Crystal; Space group; Case; Functional; Remark; Arrhenius activation energy at 300 °C of the net-transport (not tracer) diffusivity of whole formula units (along c) [eV]; Log10 of the net-transport (not tracer) diffusivity of whole formula units in cm²/s at 100 °C (along c); Log10 of the net-transport (not tracer) diffusivity of whole formula units in cm²/s at 300 °C (along c); Log10 of the net-transport (not tracer) diffusivity of whole formula units in cm²/s at 400 °C (along c)
palladium silicide (PdSi); Pnma; 0.2 at.% excess Pd; PBEsol + transition-state theory with r2SCAN vibrations; "the same calculation in r2SCAN missed its lab check on diffusion in compounds; a lower path may exist"; 1.50; -25.2; -18.1; -16.1